Simulation summary

At the vdW-DF level, Re1 S6 Se2 V3 [P3m1] shows a mean density of states in a window of roughly ±0.4 eV centred on E_F of 0.563 states/eV per atom, a spin polarization near the Fermi level of -17.24 % and a largest local magnetic moment (spin contribution) of 0.805 μB.
According to MS2, C3 N3 Nb2 Ti4 [Pm] (+1.6% biaxial (001) strain at constant perpendicular cell length) has a mean density of states in a window of roughly ±0.4 eV centred on E_F of 0.329 states/eV per atom.
According to r²SCAN, TiTaNbRu3 [Pmm2] has a mean density of states in a window of roughly ±0.4 eV centred on E_F of 0.735 states/eV per atom.
According to PBEsol, Al4 C4 Ti1 [P3̄m1] has a mean density of states in a window of roughly ±0.4 eV centred on E_F of 0.141 states/eV per atom.
At the PBE level, Ir1 O4 Ti1 [Pmmm] (uniaxial [010] strain of -1%) shows a mean density of states in a window of roughly ±0.4 eV centred on E_F of 0.253 states/eV per atom, a strain energy E_s of 1.547 meV/atom and a σ_uniaxial (tensile > 0) of -4.308 GPa.
At the PBEsol level, Co2 Pt1 Ru2 Si10 [R3m] shows a mean density of states in a window of roughly ±0.4 eV centred on E_F of 0.364 states/eV per atom.
According to LDA, Sn6C [P-31c] (remark: doubtful) has a mean density of states in a window of roughly ±0.4 eV centred on E_F of 0.518 states/eV per atom.
According to PBE+D3(BJ), Mo1 S8 Sn2 W1 [Pmm2] (uniaxial [100] strain of +3%) has a mean density of states in a window of roughly ±0.4 eV centred on E_F of 0.308 states/eV per atom, a strain energy E_s of 5.960 meV/atom and a σ_uniaxial (tensile > 0) of 3.288 GPa.